crystal	system	method	remark	nuclear quadrupole coupling constant of ¹⁷O [MHz]	integrated spin magnetization in the atom's Voronoi volume [electrons]
low quartz (silicon dioxide)	Ga_Si defect, charge +1, spin 1, about C1 symmetry, nucleus: O with 2 Si at 1.60 to 1.64 Å, 2.48 Å from the atom with the most spin	r²SCAN on HSE06 geometries	HSE06, which gave the structure, may spread the hole too far	-4.03	0.127